H2NiSO5 [C2/c], +1% uniaxial strain along [001] / SevenNet-0 (machine-learned potential) / energy relative to the unstrained cell 0.230 meV/atom / uniaxial stress, positive in tension 0.745 GPa
BiInSb<sub>2</sub>Te<sub>6</sub>, atomically thin sheet, isotropic in-plane strain of +1.2% / PET-OMat-S (machine-learned potential) / energy relative to the unstrained cell 1.891 meV/atom / mean in-plane stress, positive in tension 0.751 N/m
monoclinic In<sub>6</sub>AlPAs<sub>6</sub> [Cm, #8], +2% biaxial strain parallel to (010) / r2SCAN meta-GGA / energy relative to the unstrained cell 8.208 meV/atom / mean in-plane stress, positive in tension 2.382 GPa
orthorhombic InAl<sub>2</sub>PAs<sub>2</sub> [Imm2, #44], +2.4% biaxial strain parallel to (010) / GGA-PBE / energy relative to the unstrained cell 11.46 meV/atom / mean in-plane stress, positive in tension 3.075 GPa
rhombohedral CuTiO<sub>2</sub> [R-3m, #166], +4.5% biaxial strain parallel to (0001) / PET-OMat-S (machine-learned potential) / energy relative to the unstrained cell 21.62 meV/atom / mean in-plane stress, positive in tension 6.210 GPa
orthorhombic InGa<sub>2</sub>PSb<sub>2</sub> [Imm2, #44], +2.4% [100] uniaxial strain / GGA-PBE / energy relative to the unstrained cell 3.675 meV/atom / uniaxial stress, positive in tension 1.676 GPa
monoclinic Cu<sub>2</sub>SnS<sub>3</sub> (dicopper tin trisulfide) [Cc, #9], -0.8% [010] uniaxial strain / DFT-LDA / energy relative to the unstrained cell 0.336 meV/atom / uniaxial stress, positive in tension -0.705 GPa
rhombohedral Cd<sub>3</sub>Pr [R-3m, #166], (0001) plane strained biaxially by +2%, remaining dimensions unchanged / PET-OMat-S (machine-learned potential) / energy relative to the unstrained cell 6.690 meV/atom / mean in-plane stress, positive in tension 2.030 GPa